Simulation summary

When monoclinic SnZnIrCa (space group C2/m, No. 12) is calculated with r2SCAN, the imaginary part of the interband dielectric function at 3 eV is 9.6 and the imaginary part of the interband dielectric function at 5 eV is 6.2.